Relaxed structures from a DFT study of interstitial H near the interface of nitrided SiO2 on the polar faces of 4H-SiC

They can include metastable forms and reference structures, such as a clean host or a free molecule. Learned potentials proposed many of the starting structures, and made any amorphous part.

A periodic cell (C83H4N13O62Si122, charge +1), relaxed in HSE06:
284
Lattice="11.0972 0 0 -0.4268 11.089 0 -0.4669 -0.38 26.8402" pbc="T T T"
C 7.991 0.704 0.552
C 2.033 2.065 0.724
C 3.287 7.293 0.696
C 0.207 7.944 0.676
C 10.133 2.944 0.809
C 6.338 6.517 0.757
N 5.01 1.379 0.948
C 1.216 5.063 0.878
N 8.375 8.788 0.899
N 5.406 9.568 0.884
N 10.547 10.972 0.908
N 7.096 3.608 0.995
N 4.195 4.286 0.995
N 9.247 5.824 1.028
N 2.453 10.252 0.961
Si 7.103 10.009 1.249
Si 9.734 1.141 1.302
Si 5.026 7.854 1.289
Si 1.993 8.552 1.336
Si 10.052 9.286 1.28
Si 1.582 0.329 1.362
Si 6.685 1.903 1.361
Si 3.761 2.592 1.375
Si 0.769 3.336 1.431
Si 8.777 4.136 1.441
Si 5.842 4.779 1.448
Si 2.947 5.52 1.434
Si 8.046 7.076 1.408
Si 4.141 10.76 1.373
Si -0.16 6.251 1.472
C 9.692 1.136 3.214
C 4.99 7.775 3.207
C 1.99 8.501 3.238
C 10.137 9.231 3.199
C 7.132 10.026 3.189
C 1.581 0.382 3.257
C 6.715 1.854 3.259
C 3.715 2.594 3.272
C 0.749 3.34 3.3
C 8.834 4.089 3.311
C 5.856 4.83 3.315
C 2.881 5.569 3.303
C -0.121 6.292 3.327
C 7.977 7.058 3.287
C 4.144 10.733 3.263
Si 8.859 10.475 3.766
Si 6.275 0.137 3.878
Si 3.29 0.873 3.896
Si 0.31 1.613 3.879
Si 8.414 2.357 3.889
Si 5.429 3.09 3.905
Si 2.457 3.835 3.917
Si 10.55 4.566 3.925
Si 7.556 5.328 3.926
Si 4.581 6.064 3.91
Si 1.59 6.791 3.912
Si 9.687 7.539 3.902
Si 6.694 8.294 3.854
Si 3.706 9.006 3.868
Si 0.724 9.743 3.87
H 8.408 0.161 5.627
C 8.814 10.518 5.709
C 6.281 0.125 5.793
C 3.293 0.877 5.79
C 0.332 1.63 5.775
C 8.426 2.347 5.793
C 5.437 3.091 5.793
C 2.455 3.844 5.8
C 10.547 4.582 5.806
C 7.555 5.323 5.806
C 4.575 6.06 5.797
C 1.581 6.799 5.802
C 9.67 7.563 5.794
C 6.677 8.254 5.769
C 3.698 9.008 5.777
C 0.698 9.754 5.774
Si 1.592 0.379 6.405
Si 9.77 1.203 6.439
Si 6.704 1.866 6.433
Si 3.729 2.606 6.416
Si 0.75 3.364 6.414
Si 8.834 4.096 6.412
Si 5.849 4.824 6.427
Si 2.872 5.57 6.42
Si -0.132 6.317 6.414
Si 7.972 7.039 6.427
Si 4.966 7.772 6.425
Si 1.994 8.519 6.428
Si 10.121 9.252 6.44
Si 4.128 10.729 6.421
Si 7.025 9.913 6.466
C 1.582 0.373 8.28
C 9.695 1.111 8.282
C 6.704 1.867 8.31
C 3.732 2.609 8.29
C 0.735 3.347 8.29
C 8.824 4.095 8.28
C 5.844 4.825 8.311
C 2.874 5.57 8.294
C -0.141 6.32 8.286
C 7.975 7.048 8.313
C 4.984 7.781 8.312
C 1.997 8.521 8.321
C 10.104 9.277 8.307
C 7.121 9.991 8.315
C 4.135 10.732 8.312
Si -0.11 -0.096 8.95
Si 7.981 0.639 8.939
Si 4.992 1.372 8.946
Si 2.035 2.088 8.891
Si 10.094 2.857 8.877
Si 7.128 3.601 8.943
Si 1.161 5.108 8.894
Si 9.264 5.811 8.94
Si 4.14 4.334 8.953
Si 6.264 6.549 8.95
Si 3.278 7.284 8.963
Si 0.288 8.028 8.957
Si 8.406 8.767 8.956
Si 5.401 9.494 8.963
Si 2.425 10.242 8.962
C 2.042 2.075 10.746
C 10.081 2.843 10.716
C 1.16 5.118 10.749
C -0.111 -0.09 10.841
C 7.986 0.639 10.826
C 4.988 1.373 10.833
C 7.135 3.605 10.829
C 9.267 5.808 10.834
C 6.269 6.551 10.839
C 8.41 8.786 10.835
C 5.408 9.49 10.85
C 4.142 4.336 10.855
C 3.273 7.278 10.862
C 0.272 8.027 10.857
C 2.418 10.237 10.865
Si 0.73 3.344 11.146
Si 9.706 1.151 11.441
Si 6.695 1.881 11.443
Si 8.861 4.072 11.444
Si 7.984 7.053 11.441
Si 1.588 0.404 11.511
Si 3.7 2.609 11.466
Si 5.86 4.828 11.484
Si 2.839 5.548 11.495
Si -0.126 6.284 11.494
Si 4.979 7.755 11.5
Si 1.979 8.503 11.489
Si 10.113 9.288 11.483
Si 7.114 10.006 11.459
Si 4.134 10.735 11.468
C 0.729 3.337 12.867
C 9.723 1.179 13.332
C 6.679 1.892 13.306
C 7.994 7.067 13.299
C 7.103 10.018 13.337
C 3.683 2.621 13.368
C 8.899 4.057 13.354
C 5.902 4.839 13.391
C 2.819 5.509 13.426
C -0.133 6.26 13.44
C 4.962 7.728 13.413
C 1.961 8.492 13.367
C 10.107 9.322 13.383
C 4.131 10.72 13.35
C 1.587 0.425 13.489
Si 6.249 0.171 13.947
Si 0.354 1.849 13.892
Si 8.402 2.365 13.925
Si 2.206 3.743 13.884
Si -0.377 4.39 13.898
Si 7.661 5.34 13.925
Si 3.677 8.99 13.928
Si 8.796 10.563 13.946
Si 3.33 0.898 14.006
Si 5.417 3.136 13.992
Si 9.673 7.592 13.959
Si 6.694 8.272 13.969
Si 4.547 5.967 14.058
Si 1.561 6.74 14.085
Si 0.714 9.75 14.069
C 0.73 3.306 15.18
H 6.705 8.271 15.449
O 7.96 5.465 15.532
O 3.478 8.949 15.546
O 3.637 0.98 15.624
O 8.385 2.198 15.56
O 8.542 10.749 15.574
N 6.295 0.424 15.683
N 5.37 3.114 15.748
O 4.545 5.679 15.692
N 9.501 7.79 15.666
N 0.732 9.435 15.807
N 1.629 6.805 15.857
Si 7.915 0.765 16.191
Si 5.051 1.477 16.291
H 0.714 3.277 16.267
Si 2.125 8.447 16.288
Si 8.99 6.332 16.43
Si 5.012 4.504 16.737
O 10.362 5.457 16.686
Si -0.621 8.787 16.695
Si 0.609 6.267 17.176
O 6.126 5.186 17.704
O 8.224 6.778 17.748
O 0.027 7.693 17.714
O 7.907 0.877 17.767
O 3.925 3.939 17.838
O 2.579 8.443 17.812
O 9.785 9.712 17.823
O 4.9 1.527 17.903
Si 6.879 6.354 18.525
O 1.154 5.667 18.6
O 5.964 7.678 18.698
O 0.276 0.673 18.835
Si 3.994 2.594 18.755
O 2.513 1.995 18.959
Si 10.014 10.487 19.218
Si 7.618 0.382 19.267
O 6.024 10.342 19.31
Si 2.461 8.865 19.351
O 2.064 10.43 19.374
Si 1.72 0.752 19.57
Si 5.53 8.844 19.736
O 8.996 -0.253 19.772
O 7.447 5.81 19.928
Si 0.683 6.383 20.021
O 3.941 8.781 19.977
O 7.412 1.724 20.137
O 10.147 6.209 20.122
O 1.425 7.845 20.079
O 4.617 2.794 20.222
O -0.379 9.835 20.564
Si 8.809 5.51 20.746
O 8.926 3.883 20.85
O 6.208 8.469 21.145
O 1.423 0.881 21.17
Si 7.917 2.705 21.331
O 1.2 5.672 21.388
Si 5.129 2.614 21.739
Si 0.211 10.697 21.828
O 6.547 3.383 21.889
O 5.438 1.078 22.17
O 8.572 6.11 22.219
O 7.618 10.417 22.162
O 8.64 1.839 22.498
Si 6.615 9.21 22.501
O 10.532 0.071 22.777
O 3.997 3.124 22.757
O 1.26 9.931 22.801
Si 8.975 0.336 22.997
Si 1.301 5.782 22.989
O 5.339 9.821 23.273
O 7.346 8.152 23.433
Si 5.289 0.242 23.544
O 1.841 4.371 23.529
Si 7.735 6.603 23.484
O 2.349 6.917 23.456
O 6.401 5.707 23.684
O -0.085 6.117 23.741
O 3.732 0.215 23.889
Si 3.191 3.669 24.03
Si 2.036 10.364 24.159
O 8.624 0.025 24.567
O 4.585 7.323 24.706
O 6.14 0.877 24.792
O 4.195 4.69 24.782
Si 5.293 5.868 24.833
O 8.645 6.537 24.801
Si 2.989 7.528 24.794
O 2.552 9.056 24.932
O 1.518 0.143 25.137
O 2.651 2.551 25.072
Si 10.131 6.053 25.09
O -0.046 2.172 25.227
O 8.276 2.374 25.367
Si 7.605 0.875 25.506
O 9.984 4.479 25.487
Si 1.434 1.664 25.679
Si 9.74 2.92 25.827
O 2.536 6.72 26.139
O -0.289 7.139 26.131
O 6.11 5.867 26.224
H 0.788 4.69 26.629

A periodic cell (C83H4N13O62Si122, charge +1), relaxed in HSE06:
284
Lattice="11.0972 0 0 -0.4268 11.089 0 -0.4669 -0.38 26.8402" pbc="T T T"
C 7.992 0.695 0.549
C 2.034 2.057 0.724
C 3.289 7.287 0.698
C 0.207 7.941 0.685
C 10.135 2.935 0.808
C 6.34 6.511 0.761
N 5.008 1.372 0.943
C 1.219 5.056 0.88
N 8.376 8.782 0.907
N 5.408 9.562 0.889
N 10.55 10.963 0.908
N 7.099 3.602 0.993
N 4.199 4.28 0.998
N 9.251 5.82 1.027
N 2.453 10.245 0.961
Si 9.738 1.125 1.296
Si 6.683 1.894 1.347
Si 5.028 7.848 1.292
Si 1.993 8.545 1.339
Si 10.05 9.282 1.302
Si 7.105 10.003 1.261
Si 1.582 0.321 1.365
Si 3.762 2.584 1.373
Si 0.771 3.328 1.43
Si 8.781 4.134 1.43
Si 5.846 4.773 1.45
Si 2.95 5.514 1.436
Si 8.048 7.072 1.411
Si 4.14 10.752 1.373
Si -0.156 6.247 1.473
C 9.698 1.118 3.207
C 6.715 1.845 3.247
C 4.995 7.767 3.21
C 1.991 8.494 3.238
C 10.127 9.236 3.219
C 7.13 10.023 3.195
C 1.579 0.376 3.259
C 3.716 2.585 3.272
C 0.751 3.33 3.301
C 8.84 4.081 3.306
C 5.862 4.82 3.321
C 2.886 5.561 3.307
C -0.117 6.287 3.327
C 7.982 7.052 3.289
C 4.141 10.728 3.262
Si 8.428 2.33 3.812
Si 8.838 10.479 3.843
Si 6.274 0.128 3.876
Si 3.286 0.864 3.897
Si 0.305 1.603 3.882
Si 5.426 3.079 3.898
Si 2.459 3.827 3.917
Si 10.558 4.561 3.918
Si 7.564 5.328 3.922
Si 4.586 6.059 3.913
Si 1.595 6.786 3.913
Si 9.692 7.537 3.909
Si 6.698 8.291 3.865
Si 3.708 8.999 3.869
Si 0.723 9.736 3.878
H 7.58 3.143 5.626
C 8.379 2.379 5.746
C 6.259 0.104 5.782
C 3.28 0.872 5.792
C 0.276 1.619 5.779
C 5.441 3.075 5.8
C 2.453 3.833 5.801
C 10.581 4.585 5.801
C 7.572 5.317 5.813
C 4.586 6.056 5.799
C 1.595 6.794 5.802
C 9.686 7.546 5.797
C 6.694 8.275 5.774
C 3.706 8.994 5.777
C 0.722 9.739 5.776
C 8.82 10.5 5.755
Si 1.571 0.369 6.403
Si 9.698 1.098 6.418
Si 3.718 2.596 6.419
Si 0.75 3.339 6.417
Si 5.85 4.824 6.438
Si 2.879 5.563 6.421
Si -0.114 6.328 6.417
Si 7.98 7.058 6.426
Si 4.992 7.779 6.424
Si 2.005 8.514 6.428
Si 10.115 9.267 6.417
Si 7.123 9.983 6.415
Si 4.116 10.711 6.42
Si 6.615 1.772 6.472
Si 8.913 4.18 6.458
C 1.577 0.368 8.278
C 9.675 1.115 8.272
C 6.702 1.854 8.32
C 3.732 2.603 8.292
C 0.737 3.34 8.291
C 8.833 4.092 8.293
C 5.848 4.82 8.315
C 2.878 5.563 8.295
C -0.133 6.315 8.288
C 7.98 7.046 8.314
C 4.99 7.776 8.311
C 2.002 8.513 8.322
C 10.114 9.266 8.305
C 7.122 9.993 8.303
C 4.132 10.725 8.312
Si -0.119 -0.104 8.94
Si 7.981 0.62 8.949
Si 2.033 2.079 8.893
Si 10.101 2.841 8.878
Si 7.126 3.596 8.943
Si 1.165 5.101 8.895
Si 9.272 5.82 8.949
Si 8.409 8.774 8.946
Si 4.98 1.361 8.955
Si 4.14 4.328 8.956
Si 6.27 6.549 8.952
Si 3.285 7.281 8.962
Si 0.29 8.028 8.958
Si 5.414 9.492 8.953
Si 2.422 10.235 8.961
C 2.043 2.069 10.747
C 10.084 2.837 10.716
C 1.163 5.111 10.749
C -0.114 -0.092 10.836
C 7.986 0.634 10.833
C 4.988 1.367 10.837
C 7.138 3.598 10.827
C 9.27 5.804 10.838
C 6.273 6.546 10.839
C 8.411 8.782 10.832
C 5.41 9.485 10.846
C 4.145 4.33 10.857
C 3.276 7.272 10.861
C 0.275 8.021 10.859
C 2.418 10.232 10.864
Si 0.732 3.338 11.148
Si 9.707 1.146 11.443
Si 6.697 1.874 11.445
Si 8.865 4.066 11.444
Si 7.987 7.051 11.441
Si 1.586 0.398 11.508
Si 3.7 2.604 11.469
Si 5.863 4.824 11.483
Si 2.842 5.543 11.496
Si -0.121 6.28 11.496
Si 4.982 7.752 11.498
Si 1.981 8.497 11.489
Si 10.114 9.284 11.479
Si 7.115 9.999 11.46
Si 4.135 10.726 11.467
C 0.731 3.332 12.868
C 9.724 1.174 13.333
C 6.68 1.888 13.307
C 7.996 7.062 13.299
C 7.105 10.012 13.338
C 4.133 10.714 13.35
C 3.684 2.615 13.369
C 8.901 4.052 13.354
C 5.904 4.833 13.39
C 2.821 5.504 13.426
C -0.131 6.254 13.441
C 4.965 7.723 13.413
C 1.964 8.486 13.367
C 10.108 9.317 13.382
C 1.588 0.42 13.488
Si 6.251 0.165 13.947
Si 0.356 1.843 13.892
Si 8.403 2.36 13.925
Si 2.207 3.738 13.885
Si -0.375 4.385 13.899
Si 7.663 5.335 13.924
Si 3.679 8.984 13.928
Si 8.798 10.557 13.945
Si 3.332 0.891 14.005
Si 5.418 3.131 13.993
Si 9.675 7.587 13.958
Si 6.696 8.266 13.97
Si 4.549 5.962 14.057
Si 1.564 6.735 14.085
Si 0.715 9.744 14.068
C 0.731 3.301 15.18
H 6.708 8.263 15.449
O 7.962 5.46 15.531
O 3.481 8.943 15.546
O 3.638 0.974 15.623
O 8.386 2.193 15.56
O 8.544 10.744 15.574
N 6.296 0.418 15.683
N 5.371 3.108 15.748
O 4.548 5.674 15.691
N 9.503 7.785 15.665
N 0.735 9.429 15.807
N 1.631 6.799 15.857
Si 7.917 0.759 16.19
Si 5.053 1.472 16.29
H 0.715 3.272 16.267
Si 2.127 8.441 16.288
Si 8.992 6.327 16.43
Si 5.014 4.499 16.736
O 10.364 5.452 16.685
Si -0.619 8.782 16.695
Si 0.611 6.262 17.176
O 6.129 5.179 17.703
O 8.226 6.773 17.747
O 0.029 7.688 17.713
O 7.908 0.872 17.766
O 3.927 3.934 17.838
O 2.581 8.435 17.812
O 9.786 9.706 17.821
O 4.902 1.522 17.903
Si 6.882 6.348 18.524
O 1.155 5.661 18.601
O 5.964 7.671 18.695
O 0.278 0.667 18.834
Si 3.996 2.589 18.754
O 2.515 1.99 18.956
Si 10.016 10.481 19.217
Si 7.619 0.376 19.266
O 6.027 10.335 19.307
Si 2.463 8.859 19.35
O 2.066 10.424 19.371
Si 1.722 0.746 19.568
Si 5.532 8.837 19.734
O 8.998 -0.258 19.77
O 7.448 5.805 19.927
Si 0.684 6.377 20.022
O 3.943 8.776 19.976
O 7.412 1.717 20.136
O 10.148 6.203 20.121
O 1.427 7.839 20.079
O 4.618 2.789 20.222
O -0.376 9.829 20.562
Si 8.811 5.503 20.745
O 8.927 3.875 20.847
O 6.211 8.462 21.142
O 1.427 0.874 21.168
Si 7.918 2.698 21.329
O 1.199 5.667 21.39
Si 5.13 2.609 21.738
Si 0.214 10.691 21.826
O 6.548 3.377 21.888
O 5.439 1.072 22.168
O 8.573 6.1 22.219
O 7.622 10.409 22.16
O 8.641 1.831 22.496
Si 6.618 9.202 22.498
O 10.535 0.066 22.774
O 3.999 3.118 22.757
O 1.262 9.925 22.8
Si 8.978 0.329 22.994
Si 1.302 5.776 22.992
O 5.342 9.814 23.269
O 7.347 8.144 23.43
Si 5.291 0.235 23.541
O 1.842 4.364 23.529
Si 7.736 6.594 23.484
O 2.353 6.909 23.458
O 6.402 5.699 23.686
O -0.082 6.113 23.747
O 3.734 0.208 23.888
Si 3.192 3.663 24.03
Si 2.038 10.357 24.158
O 8.628 0.017 24.564
O 4.588 7.316 24.712
O 6.144 0.87 24.789
O 4.196 4.684 24.784
Si 5.295 5.861 24.836
O 8.645 6.529 24.802
Si 2.992 7.521 24.796
O 2.554 9.05 24.932
O 1.521 0.136 25.136
O 2.654 2.544 25.074
Si 10.131 6.048 25.095
O -0.042 2.166 25.225
O 8.28 2.365 25.366
Si 7.608 0.865 25.503
O 9.986 4.473 25.489
Si 1.437 1.657 25.679
Si 9.743 2.912 25.826
O 2.536 6.714 26.14
O -0.296 7.137 26.138
O 6.111 5.857 26.227
H 0.792 4.684 26.631

A periodic cell (C83H4N13O62Si122, net moment 1 μB), relaxed in HSE06:
284
Lattice="11.0972 0 0 -0.4268 11.089 0 -0.4669 -0.38 26.8402" pbc="T T T"
C 7.99 0.703 0.556
C 2.031 2.063 0.732
C 3.288 7.293 0.707
C 0.206 7.945 0.696
C 10.131 2.943 0.816
C 6.337 6.521 0.767
N 5.004 1.378 0.943
C 1.215 5.061 0.887
N 8.377 8.786 0.904
N 5.403 9.567 0.886
N 10.548 10.969 0.914
N 7.097 3.614 0.989
N 4.195 4.286 0.999
N 9.249 5.825 1.032
N 2.45 10.249 0.965
Si 9.736 1.136 1.318
Si 5.026 7.856 1.306
Si 10.048 9.288 1.315
Si 7.103 10.004 1.264
Si 1.579 0.324 1.378
Si 6.679 1.908 1.36
Si 3.76 2.59 1.385
Si 0.766 3.334 1.444
Si 2.946 5.519 1.446
Si 8.048 7.078 1.423
Si 1.992 8.551 1.351
Si 4.139 10.759 1.385
Si 8.776 4.137 1.454
Si 5.843 4.781 1.456
Si -0.16 6.251 1.487
C 9.702 1.14 3.211
C 6.697 1.871 3.241
C 4.991 7.775 3.217
C 1.992 8.498 3.246
C 10.126 9.24 3.225
C 7.125 10.013 3.181
C 1.581 0.38 3.266
C 3.711 2.594 3.278
C 0.747 3.337 3.31
C 8.831 4.087 3.318
C 5.856 4.834 3.32
C 2.882 5.567 3.312
C -0.12 6.289 3.336
C 7.979 7.057 3.296
C 4.143 10.735 3.268
Si 6.288 0.146 3.888
Si 3.289 0.87 3.906
Si 0.305 1.607 3.895
Si 8.404 2.341 3.9
Si 5.423 3.095 3.909
Si 2.453 3.833 3.927
Si 10.546 4.562 3.936
Si 7.558 5.329 3.936
Si 4.582 6.067 3.92
Si 1.59 6.789 3.922
Si 9.689 7.542 3.918
Si 6.697 8.296 3.871
Si 3.709 9.009 3.878
Si 0.721 9.74 3.886
Si 8.83 10.496 3.854
H 7.988 0.617 4.67
C 6.269 0.138 5.803
C 3.289 0.876 5.798
C 0.302 1.609 5.788
C 8.414 2.359 5.805
C 5.431 3.097 5.798
C 2.447 3.837 5.808
C 10.55 4.571 5.814
C 7.557 5.328 5.815
C 4.58 6.066 5.805
C 1.588 6.793 5.81
C 9.688 7.538 5.803
C 6.694 8.284 5.78
C 3.71 9.005 5.784
C 0.728 9.737 5.783
C 8.841 10.476 5.775
Si 1.581 0.372 6.405
Si 9.696 1.113 6.41
Si 6.702 1.867 6.433
Si 3.727 2.603 6.418
Si 0.736 3.337 6.415
Si 8.835 4.095 6.417
Si 5.851 4.827 6.429
Si 2.876 5.565 6.423
Si -0.127 6.306 6.417
Si 7.978 7.053 6.426
Si 4.993 7.786 6.425
Si 2.008 8.514 6.43
Si 10.124 9.254 6.423
Si 7.126 9.995 6.423
Si 4.132 10.729 6.424
C 1.584 0.367 8.285
C 9.691 1.107 8.284
C 6.705 1.867 8.317
C 3.733 2.606 8.296
C 0.736 3.34 8.296
C 8.827 4.094 8.288
C 5.847 4.825 8.316
C 2.878 5.565 8.3
C -0.133 6.312 8.293
C 7.981 7.049 8.318
C 4.992 7.781 8.316
C 2.005 8.514 8.327
C 10.12 9.262 8.315
C 7.126 9.996 8.312
C 4.137 10.729 8.319
Si -0.115 -0.103 8.941
Si 7.986 0.633 8.94
Si 4.995 1.369 8.945
Si 2.035 2.081 8.89
Si 10.093 2.842 8.87
Si 7.13 3.598 8.942
Si 1.164 5.099 8.893
Si 9.268 5.81 8.938
Si 6.272 6.55 8.948
Si 8.413 8.775 8.946
Si 4.144 4.33 8.953
Si 3.288 7.282 8.961
Si 0.293 8.024 8.957
Si 5.418 9.498 8.953
Si 2.428 10.238 8.96
C 2.045 2.071 10.75
C 10.084 2.84 10.717
C -0.109 -0.093 10.843
C 7.987 0.638 10.834
C 4.991 1.37 10.838
C 7.138 3.602 10.834
C 1.165 5.112 10.752
C 9.271 5.806 10.837
C 6.274 6.549 10.842
C 8.414 8.784 10.837
C 4.146 4.332 10.86
C 3.279 7.274 10.866
C 0.278 8.021 10.864
C 5.412 9.487 10.85
C 2.421 10.232 10.869
Si 0.732 3.338 11.144
Si 9.709 1.148 11.438
Si 6.699 1.878 11.442
Si 8.865 4.069 11.44
Si 7.99 7.052 11.438
Si 1.589 0.399 11.506
Si 3.703 2.605 11.464
Si 5.864 4.827 11.481
Si 2.844 5.544 11.493
Si -0.121 6.28 11.492
Si 4.985 7.755 11.496
Si 1.984 8.498 11.489
Si 10.117 9.285 11.478
Si 7.118 10.004 11.456
Si 4.138 10.73 11.464
C 0.733 3.333 12.867
C 9.726 1.176 13.334
C 6.682 1.89 13.31
C 7.998 7.064 13.3
C 7.108 10.015 13.34
C 3.686 2.618 13.372
C 8.902 4.055 13.356
C 5.905 4.837 13.394
C 2.822 5.506 13.429
C -0.13 6.256 13.443
C 4.967 7.725 13.416
C 1.966 8.488 13.373
C 10.111 9.318 13.386
C 4.135 10.716 13.353
C 1.59 0.422 13.492
Si 6.253 0.167 13.944
Si 0.357 1.845 13.891
Si 8.405 2.363 13.923
Si 2.208 3.74 13.884
Si -0.374 4.386 13.895
Si 7.665 5.337 13.922
Si 3.681 8.986 13.929
Si 8.801 10.56 13.944
Si 3.333 0.894 14.005
Si 5.42 3.133 13.99
Si 9.677 7.588 13.956
Si 6.698 8.269 13.968
Si 4.55 5.965 14.056
Si 1.564 6.736 14.083
Si 0.717 9.748 14.067
C 0.731 3.304 15.18
H 6.713 8.264 15.448
O 7.961 5.462 15.534
O 3.64 0.977 15.627
O 8.388 2.197 15.561
O 3.483 8.944 15.55
O 8.547 10.747 15.577
N 6.299 0.42 15.685
O 4.548 5.678 15.695
N 9.507 7.785 15.668
N 5.373 3.111 15.751
N 0.736 9.433 15.811
N 1.63 6.801 15.861
Si 7.919 0.763 16.187
Si 5.056 1.474 16.289
H 0.714 3.276 16.268
Si 2.128 8.443 16.286
Si 8.992 6.329 16.428
Si 5.014 4.501 16.734
O 10.361 5.454 16.697
Si -0.617 8.783 16.694
Si 0.61 6.266 17.178
O 6.127 5.183 17.708
O 8.225 6.777 17.748
O 0.028 7.692 17.72
O 7.912 0.876 17.765
O 3.928 3.937 17.841
O 2.58 8.44 17.813
O 9.786 9.706 17.825
O 4.904 1.524 17.904
Si 6.881 6.353 18.522
O 1.154 5.666 18.607
O 5.964 7.676 18.698
O 0.277 0.67 18.832
Si 3.997 2.59 18.753
O 2.514 1.992 18.954
Si 10.015 10.484 19.217
Si 7.62 0.382 19.264
Si 2.462 8.863 19.35
O 6.027 10.341 19.307
O 2.065 10.428 19.375
Si 1.72 0.75 19.567
Si 5.532 8.843 19.735
O 8.997 -0.253 19.771
O 7.446 5.812 19.928
Si 0.681 6.384 20.025
O 3.943 8.782 19.975
O 7.412 1.723 20.133
O 10.144 6.21 20.124
O 1.426 7.845 20.082
O 4.613 2.788 20.224
O -0.377 9.837 20.564
Si 8.807 5.51 20.749
O 8.923 3.882 20.847
O 6.21 8.47 21.143
O 1.422 0.884 21.166
Si 7.913 2.704 21.33
O 1.191 5.676 21.396
Si 5.125 2.613 21.742
Si 0.211 10.701 21.83
O 6.543 3.385 21.883
O 5.442 1.078 22.172
O 8.569 6.106 22.222
O 7.622 10.415 22.16
O 8.635 1.837 22.495
Si 6.617 9.209 22.502
O 10.53 0.077 22.773
O 3.993 3.123 22.758
O 1.261 9.938 22.8
Si 8.972 0.336 23.002
Si 1.294 5.784 23
O 5.34 9.822 23.268
O 7.347 8.149 23.429
Si 5.293 0.243 23.549
O 1.842 4.372 23.527
Si 7.735 6.599 23.492
O 2.339 6.922 23.462
O 6.402 5.704 23.689
O -0.09 6.115 23.753
O 3.734 0.218 23.884
Si 3.189 3.668 24.036
Si 2.037 10.369 24.162
O 8.62 0.02 24.567
O 4.583 7.322 24.685
O 6.146 0.875 24.792
O 4.196 4.689 24.78
Si 5.292 5.871 24.839
O 8.645 6.54 24.805
Si 2.989 7.53 24.799
O 2.556 9.061 24.928
O 1.517 0.148 25.133
O 2.647 2.55 25.073
Si 10.129 6.053 25.11
O -0.045 2.175 25.231
O 8.282 2.366 25.364
Si 7.608 0.869 25.521
O 9.979 4.476 25.487
Si 1.431 1.665 25.694
Si 9.74 2.918 25.841
O 2.546 6.724 26.143
O -0.295 7.141 26.144
O 6.103 5.882 26.227
H 0.788 4.688 26.638
